DFT-PBE predicts that Co4B3 [C2/c] (-0.5% uniaxial strain along [001]) has an average volume per atom of 8 Å³/atom. DFT-PBEsol predicts that Hf5B4N [R-3m] has an average volume per atom of 13 Å³/atom. PET-OMAD-S (machine-learned potential) predicts that Hf2VCN2 [Imm2] (-4.5% biaxial strain parallel to (010)) (remark: not the ground state) has an average volume per atom of 10 Å³/atom. DFT-PBEsol predicts that SrTi2SnO6 [P4/mmm] has an average volume per atom of 12 Å³/atom.